DFT results

Crystal; Space group; Method; Enthalpy of formation [eV atom⁻¹]
tetragonal Sc4YN4; I4/m; PBEsol; -1.8
triclinic TaTi5Hf5CoCa4O28; P1; r²SCAN+rVV10; -3.5